First-principles data

Task: estimate the DFT-r2SCAN result for ZnO (P63mc) with B on 6.25% of the Zn sites (2.6×10²¹ cm⁻³) (periodic array of neutral dopants, at the undoped r2SCAN lattice, no spin-orbit coupling) (remark: not checked against measurements).
Answer: unfolded spectral weight at the Fermi wave vector kF 67 %, projection of the band onto B atoms at the Fermi surface 2.8 % and host band weight on the substitution site before doping (at the Fermi surface) 2.6 %

Q: What does LAK on r2SCAN geometries give for Mg-doped GaN (P63mc, 6.25% of Ga sites substituted, 2.7×10²¹ cm⁻³) (periodically doped with neutral impurities, r2SCAN cell parameters from before doping, excluding SOC) (remark: not checked against measurements)?
A: The unfolded spectral weight at the Fermi wave vector kF is 68 %, the projection of the band onto Mg atoms at the Fermi surface is 1.9 % and the host band weight on the substitution site before doping (at the Fermi surface) is 1.5 %.

Task: estimate the DFT-r2SCAN result for Zn-doped GaN (P63mc, 2.78% of Ga sites substituted, 1.2×10²¹ cm⁻³) (periodically doped with neutral impurities, r2SCAN cell parameters from before doping, excluding SOC) (remark: not checked against measurements).
Answer: unfolded spectral weight at the Fermi wave vector kF 64 %, projection of the band onto Zn atoms at the Fermi surface 7.8 % and host band weight on the substitution site before doping (at the Fermi surface) 0.6 %

Q: What does TASK on r2SCAN geometries give for In-substituted Si₃Ge (P-4m2, 12.5% of the Ge sublattice, dopant concentration 1.5×10²¹ cm⁻³) (ordered alloy, periodically repeated neutral dopants, lattice constants fixed at the undoped r2SCAN values, no SOC) (remark: not checked against measurements)?
A: The unfolded spectral weight at the Fermi wave vector kF is 68 %, the projection of the band onto In atoms at the Fermi surface is 12 % and the host band weight on the substitution site before doping (at the Fermi surface) is 4.3 %.

Q: What does TASK on r2SCAN geometries give for the Fd-3m germanium host with tellurium impurities at 3.12% occupancy of the Ge site (1.4×10²¹ cm⁻³) (non-SOC calculation, ordered array of neutral impurities, host at its undoped r2SCAN lattice constants, conduction band edge defined at L) (remark: not checked against measurements; the band is ill-defined at some k-points)?
A: The unfolded spectral weight at the Fermi wave vector kF is 63 %, the projection of the band onto Te atoms at the Fermi surface is 12 % and the host band weight on the substitution site before doping (at the Fermi surface) is 3.1 %.

Task: estimate the TASK on r2SCAN+rVV10 geometries result for 2H-MoTe2 (P63/mmc) with Ta on 3.12% of the Mo sites (4.1×10²⁰ cm⁻³) (bulk layered crystal, periodic array of neutral dopants, at the undoped r2SCAN+rVV10 lattice, no spin-orbit coupling) (remark: not checked against measurements).
Answer: unfolded spectral weight at the Fermi wave vector kF 69 %, projection of the band onto Ta atoms at the Fermi surface 5.1 % and host band weight on the substitution site before doping (at the Fermi surface) 2.4 %

Q: What does TASK on r2SCAN+rVV10 geometries give for 2H-MoS₂ (P63/mmc) containing 2.3×10²¹ cm⁻³ substitutional As_S defects (6.25% of S sites) (ordered uncharged dopants in a bulk layered crystal, r2SCAN+rVV10-optimized lattice of the undoped material, spin-orbit effects ignored) (remark: not checked against measurements; the band is ill-defined at some k-points)?
A: The unfolded spectral weight at the Fermi wave vector kF is 59 %, the projection of the band onto As atoms at the Fermi surface is 9.6 % and the host band weight on the substitution site before doping (at the Fermi surface) is 2.3 %.

Q: What does DFT-r2SCAN give for β-Ga₂O₃ (space group C2/m) doped with 3.2×10²¹ cm⁻³ Zr (8.33% substitution on the Ga sublattice) (neutral dopant in a periodic supercell, site coordinated by 6 O, undoped r2SCAN lattice parameters, without SOC) (remark: not checked against measurements)?
A: The unfolded spectral weight at the Fermi wave vector kF is 63 %, the projection of the band onto Zr atoms at the Fermi surface is 21 % and the host band weight on the substitution site before doping (at the Fermi surface) is 4.0 %.